monoclinic IrN<sub>2</sub> (P2<sub>1</sub>/c), (010)-plane biaxial strain: -2.4%
functional: PBEsol
remark: without LO-TO splitting
maximum zone-center phonon frequency (no LO-TO splitting): 956 cm⁻¹

Li2MgGeS2Se2 (C2)
functional: LDA
E<sub>f</sub>: -1.01 eV atom⁻¹